DFT results

We ran HSE06-D3//r²SCAN+rVV10 on SiH3 on mono-Cl-terminated Si(100)-(2×1), both dimer atoms carrying one Cl each (coverage 0.85 per nm², reacted: SiH3Cl (with Cl from the surface, unbound)) (remark: not checked against measurements; other products may be lower) and found that its reactive adsorption energy from the gas (negative if exothermic) is -0.91 eV.
We ran HSE06-D3//r²SCAN+rVV10 on Hf(OMe)4 adsorbed on Si0.5Ge0.5(100)-(2×1), with one H on each dimer atom (coverage 0.82 per nm², reacted: its Hf on 1 Ge, 1 of its O on 1 Si, inserted into a surface bond, and in the surface 1 Ge-Si bond opened) (remark: not checked against measurements; one random arrangement of the alloy; counts from the monomer, though the vapour can be largely dimers; other products may be lower) and found that its reactive adsorption energy from the gas (negative if exothermic) is -0.64 eV.
When atomic Cl adsorbed on zinc-blende ZnS(110), with one H2S for each top Zn, a third of them split into SH and H (coverage 0.82 per nm², reacted: on 1 Zn, H2S came loose from the slab, and in the surface 1 S-Zn bond opened) is calculated with r²SCAN+rVV10 (remark: not checked against measurements; the surface is metastable, as it has a lower form; other products may be lower), the reactive adsorption energy from the gas (negative if exothermic) is -1.84 eV.
We ran rev-vdW-DF2 on HNMe2 adsorbed on bare TiN(111), ending in Ti (coverage 1.08 per nm², reacted: split into C2H4N (on Ti) and 3 × H (on Ti), 2 C-H and 1 N-H bonds opened) (remark: the same calculation in r2SCAN+rVV10 missed its lab check; other products may be lower) and found that its reactive adsorption energy from the gas (negative if exothermic) is -5.32 eV.
When clean InP(110) with adsorbed RuO4 (coverage 0.68 per nm², reacted: split into RuO3 (on In and P) and O (on In and P), 1 Ru-O bond opened) is calculated with HSE06-D3//r²SCAN+rVV10 (remark: the same calculation in r2SCAN+rVV10 missed its lab check; other products may be lower), the reactive adsorption energy from the gas (negative if exothermic) is -5.72 eV.
We ran ωB97M-V//r²SCAN+rVV10 on WF6 on bare beta-Si3N4(0001) (coverage 0.67 per nm², reacted: split into WF4 (on N and Si) and 2 × F (on Si), 2 W-F bonds opened) (remark: not checked against measurements; the surface is metastable, as it has a lower form) and found that its reactive adsorption energy from the gas (negative if exothermic) is -6.76 eV.
We ran vdW-DF2 on clean RuAl(110) with adsorbed WF6 (coverage 1.00 per nm², reacted: split into WF4 (on Al and Ru) and 2 × F (on Al and Ru), 2 W-F bonds opened) (remark: the same calculation in r2SCAN+rVV10 missed its lab check; other products may be lower) and found that its reactive adsorption energy from the gas (negative if exothermic) is -2.20 eV.
We ran vdW-DF2 on Cl2 on Ru(0001) precovered with 0.25 ML O in hcp sites, (2×2) cell (coverage 0.99 per nm², reacted: split into 2 × Cl (on Ru), 1 Cl-Cl bond opened) (remark: not checked against measurements; other products may be lower) and found that its reactive adsorption energy from the gas (negative if exothermic) is -3.46 eV.
When XeF2 adsorbed at the bare (-111) face of monoclinic ZrO2 (coverage 0.75 per nm², reacted: split into Xe (on Zr) and 2 × F (on Zr), 2 Xe-F bonds opened) is calculated with rev-vdW-DF2//r²SCAN+rVV10 (remark: not checked against measurements; other products may be lower), the reactive adsorption energy from the gas (negative if exothermic) is -2.46 eV.
When AlMe2Cl adsorbed on bare rutile SnO2(110) (coverage 0.78 per nm², reacted: split into AlCH3Cl (on O) and CH3 (on O), 1 Al-C bond opened) is calculated with rev-vdW-DF2//r²SCAN+rVV10 (remark: not checked against measurements; electrons probably enter the slab's conduction band, so it's sensitive to the cell and method; depends on the slab's thickness; counts from the monomer, though the vapour can be largely dimers; other products may be lower), the reactive adsorption energy from the gas (negative if exothermic) is -4.42 eV.
When ClF3 adsorbate on monoclinic HfO2(001) bearing 7.6 bridging F per nm² from fluorination (coverage 0.95 per nm², reacted: split into F2Cl (on O) and F (on Hf), 1 Cl-F bond opened) is calculated with rev-vdW-DF2//r²SCAN+rVV10 (remark: not checked against measurements; one of several forms of this termination; the surface is metastable, as it has a lower form; other products may be lower), the reactive adsorption energy from the gas (negative if exothermic) is -1.59 eV.
We ran vdW-DF2 on InCl3 on clean NiSi(010) (Pnma setting, b the shortest axis) (coverage 0.89 per nm², reacted: split into In (on Ni) and 3 × Cl (on Si), 3 In-Cl bonds opened) (remark: not checked against measurements; the thin slab distorts; counts from the monomer, though the vapour can be largely dimers; the surface is metastable, as it has a lower form; other products may be lower) and found that its reactive adsorption energy from the gas (negative if exothermic) is -3.10 eV.
When GeCl2 on an otherwise clean Cu(111) surface (coverage 1.14 per nm², reacted: split into Ge (on Cu) and 2 × Cl (on Cu), 2 Ge-Cl bonds opened) is calculated with vdW-DF2 (remark: the same calculation in r2SCAN+rVV10 missed its lab check; other products may be lower), the reactive adsorption energy from the gas (negative if exothermic) is -1.05 eV.
When clean In0.5Ga0.5As(110) with adsorbed SiCl4 (coverage 0.69 per nm², reacted: split into SiCl3 (on As) and Cl (on Ga), 1 Si-Cl bond opened) is calculated with RPBE-D3//r²SCAN+rVV10 (remark: the same calculation in r2SCAN+rVV10 missed its lab check; the alloy is an ordered stand-in; other products may be lower), the reactive adsorption energy from the gas (negative if exothermic) is -1.25 eV.
When hexafluorobutadiene adsorbed on hydroxylated bixbyite Y2O3(111), with 3.1 bridging OH per nm² (coverage 0.52 per nm², reacted: split into C4F5 (on O and Y) and F (on Y), 1 C-F bond opened) is calculated with RPBE-D3//r²SCAN+rVV10 (remark: not checked against measurements; other products may be lower), the reactive adsorption energy from the gas (negative if exothermic) is -3.31 eV.
When Si2Cl6 adsorbed on AlN(0001), with NH2 on three in four of the top Al atoms and NH3 on the rest (coverage 1.00 per nm², reacted: split into Si2NH2Cl5 (with NH2 from the surface, unbound) and Cl (on Al), 1 Si-Cl bond opened) is calculated with rev-vdW-DF2//r²SCAN+rVV10 (remark: not checked against measurements; the slab has an unscreened polarization field; other products may be lower), the reactive adsorption energy from the gas (negative if exothermic) is -1.34 eV.
We ran ωB97M-V//r²SCAN+rVV10 on EtSH adsorbed on hydroxylated hexagonal La2O3(0001), with 10.0 OH per nm² (coverage 0.83 per nm², reacted: split into C2H5S (on La) and H (on O), 1 S-H bond opened) (remark: not checked against measurements; one of several forms of this termination; the surface is metastable, as it has a lower form; other products may be lower) and found that its reactive adsorption energy from the gas (negative if exothermic) is -1.09 eV.
When HCOOH/r-TiO2(110) (clean) (coverage 0.87 per nm², reacted: split into CHO2 (on Ti) and H (on O), 1 O-H bond opened) is calculated with RPBE-D3//r²SCAN+rVV10 (remark: depends on the slab's thickness; other products may be lower), the reactive adsorption energy from the gas (negative if exothermic) is -1.55 eV.
We ran rev-vdW-DF2 on SiH3Cl adsorbed on bare W(110) (coverage 0.88 per nm², reacted: split into SiH3 (on W) and Cl (on W), 1 Si-Cl bond opened) (remark: the same calculation in r2SCAN+rVV10 missed its lab check; other products may be lower) and found that its reactive adsorption energy from the gas (negative if exothermic) is -3.41 eV.
When clean GaN(10-10) with adsorbed HF (coverage 1.01 per nm², reacted: split into F (on Ga) and H (on N), 1 F-H bond opened) is calculated with rev-vdW-DF2//r²SCAN+rVV10 (remark: not checked against measurements), the reactive adsorption energy from the gas (negative if exothermic) is -2.54 eV.
We ran rev-vdW-DF2 on clean NiAl(110) with adsorbed W(CO)6 (coverage 1.08 per nm², reacted: split into WC5O5 (on Al and Ni) and CO (on Ni), 1 W-C bond opened) (remark: the same calculation in r2SCAN+rVV10 missed its lab check; other products may be lower) and found that its reactive adsorption energy from the gas (negative if exothermic) is -1.57 eV.
When SiH3(NiPr2) adsorbed on bare amorphous InGaZnO4 (coverage 0.86 per nm², reacted: split into SiC6H16N (on Ga and O) and H (on Zn), 1 Si-H bond opened) is calculated with HSE06-D3//r²SCAN+rVV10 (remark: not checked against measurements; one small patch, and a learned potential made the glass; other products may be lower), the reactive adsorption energy from the gas (negative if exothermic) is -3.01 eV.
We ran r²SCAN+rVV10 on AlMe3 adsorbed on bare tetragonal SrTiO3(001), TiO2-ended (coverage 0.83 per nm², reacted: split into AlCH3 (on O and Sr) and 2 × CH3 (on Ti), 2 Al-C bonds opened) (remark: not checked against measurements; the real surface's reconstruction is left out; counts from the monomer, though the vapour can be largely dimers; other products may be lower) and found that its reactive adsorption energy from the gas (negative if exothermic) is -3.32 eV.
When SiCl4 on an otherwise clean Ni(111) surface (coverage 1.20 per nm², reacted: split into SiCl2 (on Ni) and 2 × Cl (on Ni), 2 Si-Cl bonds opened) is calculated with r²SCAN+rVV10 (remark: this method missed its lab check; other products may be lower), the reactive adsorption energy from the gas (negative if exothermic) is -3.03 eV.
We ran rev-vdW-DF2 on SiMe3(OEt) adsorbed on Mo(110), with half a layer of O in threefold hollows (2×1) (coverage 0.89 per nm², reacted: split into SiC3H9 (on O) and C2H5O (on Mo), 1 Si-O bond opened) (remark: not checked against measurements; other products may be lower) and found that its reactive adsorption energy from the gas (negative if exothermic) is -1.80 eV.
When CO2 adsorbed on amorphous Al2O3 with 7.2 OH per nm² (coverage 0.90 per nm², reacted: CHO3 (with OH from the surface, on Al)) is calculated with HSE06-D3//r²SCAN+rVV10 (remark: not checked against measurements; one small patch, and a learned potential made the glass; the surface is metastable, as it has a lower form; other products may be lower), the reactive adsorption energy from the gas (negative if exothermic) is -0.79 eV.
When SiH2I2 adsorbed on bare θ-TaN(0001), ending in Ta (coverage 1.12 per nm², reacted: split into SiH2 (on Ta) and 2 × I (on Ta), 2 I-Si bonds opened) is calculated with vdW-DF2 (remark: the same calculation in r2SCAN+rVV10 missed its lab check; the surface is metastable, as it has a lower form), the reactive adsorption energy from the gas (negative if exothermic) is -5.12 eV.
When SiH4 on hydroxylated wurtzite-phase ZnO(0001) carrying 5.6 μ-OH groups per nm² (coverage 0.92 per nm², reacted: split into SiH3 (on O) and H (on Zn), 1 Si-H bond opened) is calculated with rev-vdW-DF2//r²SCAN+rVV10 (remark: not checked against measurements; the slab has an unscreened polarization field; other products may be lower), the reactive adsorption energy from the gas (negative if exothermic) is -1.28 eV.
We ran ωB97M-V//r²SCAN+rVV10 on Hf(NEt2)4 adsorbed on α-cristobalite SiO2(101) with 4.9 single silanols per nm² (coverage 0.61 per nm², reacted: HfC16H41N4 (with H from the surface, on O)) (remark: the same calculation in r2SCAN+rVV10 missed its lab check; other products may be lower) and found that its reactive adsorption energy from the gas (negative if exothermic) is -2.15 eV.
We ran r²SCAN+rVV10 on Me2NSiH3 on a clean Pt(111) surface (coverage 0.94 per nm², reacted: split into SiC2H6N (on Pt) and 3 × H (on Pt), 3 Si-H bonds opened) (remark: this method missed its lab check) and found that its reactive adsorption energy from the gas (negative if exothermic) is -4.58 eV.
When HfCp2Me2 adsorbed on bare Cu2O(111) (coverage 0.81 per nm², reacted: split into HfC11H13 (on Cu and O) and CH3 (on Cu), 1 Hf-C bond opened) is calculated with HSE06-D3//r²SCAN+rVV10 (remark: not checked against measurements; the surface is metastable, as it has a lower form; other products may be lower), the reactive adsorption energy from the gas (negative if exothermic) is -3.25 eV.
We ran r²SCAN+rVV10 on SiH2(NHtBu)2 adsorbed on bare CoSi2(111), ending in a Si-Co-Si trilayer (coverage 0.91 per nm², reacted: split into SiC8H21N2 (on Co and Si) and H (on Co and Si), 1 Si-H bond opened) (remark: not checked against measurements; other products may be lower) and found that its reactive adsorption energy from the gas (negative if exothermic) is -2.86 eV.